Simulation summary

* monoclinic Fe2NiC in No. 9: PBE (remark: doubtful: it includes the strain energy of another functional's geometry) ΔE_mix vs. R-3c Ni3C and R-3c Fe3C 42.69 meV per atom
* rock-salt ScN in No. 225, (001) surface plane, 13.4-Å-thick slab: PBEsol γ_surf 1.35 J/m^2
* trigonal Si3Ge2Sn in No. 156, neutral H at an interstitial site (H_i), biaxial ε_∥ = +1%, (0001) plane in the ordered lattice's basis, cell size 24 atoms, μ_i at pure-element values: PBEsol E_form 1.02 eV
* monoclinic MoSeTe in No. 12: optB86b-vdW (remark: doubtful: it includes the strain energy of another functional's geometry) formation energy from the elements -0.46 eV per atom
* monoclinic Ti3CN2 in No. 12, (100) surface plane, 4.5-Å-thick slab: r²SCAN N(E) within ~0.2 eV of E_F 0.399 states/eV per atom
* FeB-type TiSi in Pnma, (010) surface, 9.1 Å film: PBEsol work function 3.98 eV
* C15 ScAl2 in No. 227: PET-OMAD-S (machine-learned potential) formation energy from the elements -0.49 eV per atom; vs lab value: formation enthalpy = -141.6 kJ/mol, or -0.4892 eV/atom (reaction calorimetry)
* 2H-GaAs, (11-20) surface plane, 12.2-Å-thick slab: HSE06@PBE calculated lowest direct bandgap 1.552 eV; vs lab value: bulk GaAs (F-43m): band gap = 1.42 eV (300 K, bulk)
* VO2(R), Sb substituting for vanadium (Sb_V), 1 of 8 replaced: PBE N(E) within ~0.4 eV of E_F 0.436 states/eV per atom, spin polarisation near the Fermi level 88.39 %, net spin magnetisation per cell 7.954 μ_B, maximum site-projected spin moment 1.261 μ_B
* orthorhombic Cu5AuSn2 in No. 38, neutral Sn-on-Cu antisite (Sn_Cu) (site 3 of 3), 32-site supercell: PBE N(E) within ~0.4 eV of E_F 0.285 states/eV per atom
* orthorhombic Hf3VSi4Ge4 in No. 21: PBEsol volume 15.7 Å³/atom
* hexagonal BN in No. 187, sheet, 1-layer: PW91 ionisation energy 5.87 eV